First-principles data

According to r2SCAN+rVV10, the band of the antisymmetric deformation of SiH3 bonded to Si (2 modes per cell) at the reacting site after the step Si2H6(g) → Si2H5* + H* (at the two atoms of one dimer (bare Si and bare Si)) on clean Si0.5Ge0.5(001)-2×1 (2.5 nm² cell) (remark: not checked against measurements; the product may have lower forms) has an infrared intensity I⊥ (per cell, field perpendicular to the surface plane) of 55 km/mol.